Relaxed structures from a DFT study of Ru (Fm-3m); in tension along [221]

They can include metastable forms, forms that only their symmetry keeps from distorting, and reference structures, such as a clean host or a free molecule. Many lattices were held, and may come from another functional.

The crystal (Ru), relaxed in r2SCAN with its tensile strain held at 1% and its other strains free:
{"group": "C2/m", "cell": {"a": 4.626, "b": 2.675, "c": 2.701, "beta": 125.33}, "sites": [["Ru", "2a", 0, 0, 0]]}

The crystal (Ru), relaxed in r2SCAN with its tensile strain held at 2.5% and its other strains free:
{"group": "C2/m", "cell": {"a": 4.613, "b": 2.673, "c": 2.739, "beta": 125.5}, "sites": [["Ru", "2a", 0, 0, 0]]}

The crystal (Ru), relaxed in r2SCAN with its tensile strain held at 5% and its other strains free:
{"group": "C2/m", "cell": {"a": 4.596, "b": 2.67, "c": 2.803, "beta": 125.83}, "sites": [["Ru", "2a", 0, 0, 0]]}

The crystal (Ru), relaxed in r2SCAN with its tensile strain held at 7.5% and its other strains free:
{"group": "C2/m", "cell": {"a": 4.585, "b": 2.668, "c": 2.868, "beta": 126.23}, "sites": [["Ru", "2a", 0, 0, 0]]}

The crystal (Ru), relaxed in r2SCAN with its tensile strain held at 10% and its other strains free:
{"group": "C2/m", "cell": {"a": 4.579, "b": 2.661, "c": 2.933, "beta": 126.56}, "sites": [["Ru", "2a", 0, 0, 0]]}

The crystal (Ru), relaxed in r2SCAN with its tensile strain held at 12.5% and its other strains free:
{"group": "C2/m", "cell": {"a": 4.571, "b": 2.658, "c": 3.001, "beta": 127.16}, "sites": [["Ru", "2a", 0, 0, 0]]}

The crystal (Ru), relaxed in r2SCAN with its tensile strain held at 17.5% and its other strains free:
{"group": "C2/m", "cell": {"a": 4.552, "b": 2.651, "c": 3.147, "beta": 129.1}, "sites": [["Ru", "2a", 0, 0, 0]]}

The crystal (Ru), relaxed in r2SCAN with its tensile strain held at 16.25% and its other strains free:
{"group": "C2/m", "cell": {"a": 4.56, "b": 2.652, "c": 3.108, "beta": 128.42}, "sites": [["Ru", "2a", 0, 0, 0]]}

The crystal (Ru), relaxed in r2SCAN with its tensile strain held at 15% and its other strains free:
{"group": "C2/m", "cell": {"a": 4.564, "b": 2.654, "c": 3.072, "beta": 127.97}, "sites": [["Ru", "2a", 0, 0, 0]]}

The crystal (Ru), relaxed in PBEsol with its tensile strain held at 1% and its other strains free:
{"group": "C2/m", "cell": {"a": 4.606, "b": 2.664, "c": 2.69, "beta": 125.34}, "sites": [["Ru", "2a", 0, 0, 0]]}

The crystal (Ru), relaxed in PBEsol with its tensile strain held at 2.5% and its other strains free:
{"group": "C2/m", "cell": {"a": 4.594, "b": 2.662, "c": 2.728, "beta": 125.51}, "sites": [["Ru", "2a", 0, 0, 0]]}

The crystal (Ru), relaxed in PBEsol with its tensile strain held at 5% and its other strains free:
{"group": "C2/m", "cell": {"a": 4.578, "b": 2.659, "c": 2.791, "beta": 125.83}, "sites": [["Ru", "2a", 0, 0, 0]]}

The crystal (Ru), relaxed in PBEsol with its tensile strain held at 7.5% and its other strains free:
{"group": "C2/m", "cell": {"a": 4.567, "b": 2.655, "c": 2.856, "beta": 126.21}, "sites": [["Ru", "2a", 0, 0, 0]]}

The crystal (Ru), relaxed in PBEsol with its tensile strain held at 10% and its other strains free:
{"group": "C2/m", "cell": {"a": 4.562, "b": 2.649, "c": 2.921, "beta": 126.59}, "sites": [["Ru", "2a", 0, 0, 0]]}

The crystal (Ru), relaxed in PBEsol with its tensile strain held at 12.5% and its other strains free:
{"group": "C2/m", "cell": {"a": 4.554, "b": 2.647, "c": 2.989, "beta": 127.21}, "sites": [["Ru", "2a", 0, 0, 0]]}

The crystal (Ru), relaxed in PBEsol with its tensile strain held at 17.5% and its other strains free:
{"group": "C2/m", "cell": {"a": 4.536, "b": 2.639, "c": 3.137, "beta": 129.26}, "sites": [["Ru", "2a", 0, 0, 0]]}

The crystal (Ru), relaxed in PBEsol with its tensile strain held at 16.25% and its other strains free:
{"group": "C2/m", "cell": {"a": 4.543, "b": 2.64, "c": 3.097, "beta": 128.54}, "sites": [["Ru", "2a", 0, 0, 0]]}

The crystal (Ru), relaxed in PBEsol with its tensile strain held at 15% and its other strains free:
{"group": "C2/m", "cell": {"a": 4.547, "b": 2.642, "c": 3.061, "beta": 128.07}, "sites": [["Ru", "2a", 0, 0, 0]]}

The crystal (Ru), relaxed in RPBE with its tensile strain held at 1% and its other strains free:
{"group": "C2/m", "cell": {"a": 4.68, "b": 2.706, "c": 2.732, "beta": 125.33}, "sites": [["Ru", "2a", 0, 0, 0]]}

The crystal (Ru), relaxed in RPBE with its tensile strain held at 2.5% and its other strains free:
{"group": "C2/m", "cell": {"a": 4.668, "b": 2.704, "c": 2.771, "beta": 125.48}, "sites": [["Ru", "2a", 0, 0, 0]]}

The crystal (Ru), relaxed in RPBE with its tensile strain held at 5% and its other strains free:
{"group": "C2/m", "cell": {"a": 4.652, "b": 2.702, "c": 2.836, "beta": 125.8}, "sites": [["Ru", "2a", 0, 0, 0]]}

The crystal (Ru), relaxed in RPBE with its tensile strain held at 7.5% and its other strains free:
{"group": "C2/m", "cell": {"a": 4.642, "b": 2.699, "c": 2.902, "beta": 126.21}, "sites": [["Ru", "2a", 0, 0, 0]]}

The crystal (Ru), relaxed in RPBE with its tensile strain held at 10% and its other strains free:
{"group": "C2/m", "cell": {"a": 4.637, "b": 2.693, "c": 2.967, "beta": 126.57}, "sites": [["Ru", "2a", 0, 0, 0]]}

The crystal (Ru), relaxed in RPBE with its tensile strain held at 12.5% and its other strains free:
{"group": "C2/m", "cell": {"a": 4.63, "b": 2.69, "c": 3.035, "beta": 127.1}, "sites": [["Ru", "2a", 0, 0, 0]]}

The crystal (Ru), relaxed in RPBE with its tensile strain held at 17.5% and its other strains free:
{"group": "C2/m", "cell": {"a": 4.611, "b": 2.682, "c": 3.185, "beta": 129.14}, "sites": [["Ru", "2a", 0, 0, 0]]}

The crystal (Ru), relaxed in RPBE with its tensile strain held at 16.25% and its other strains free:
{"group": "C2/m", "cell": {"a": 4.618, "b": 2.683, "c": 3.145, "beta": 128.46}, "sites": [["Ru", "2a", 0, 0, 0]]}

The crystal (Ru), relaxed in RPBE with its tensile strain held at 15% and its other strains free:
{"group": "C2/m", "cell": {"a": 4.622, "b": 2.686, "c": 3.108, "beta": 127.96}, "sites": [["Ru", "2a", 0, 0, 0]]}
